At the SevenNet-0 (machine-learned potential) level, a sulfur dopant on an arsenic site in tetragonal ordered GaP$_{0.25}$As$_{0.5}$Sb$_{0.25}$ (space group P$\bar{4}$m2) (1 in every 8 substituted) shows a substitution energy E$_{sub}$ of -0.32 eV.

According to DFT (r2SCAN), monoclinic Ba$_{2}$SrAu$_{3}$O$_{6}$ (space group C2/m) has a ρ of 6.583 g/cm^3, an average nearest-neighbor distance of 2.088 Å, a length of lattice vector a of 7.128 Å, a unit-cell edge length b of 12.34 Å, a cell parameter along the c axis of 6.471 Å and a lattice angle β of the conventional cell of 111.6 °.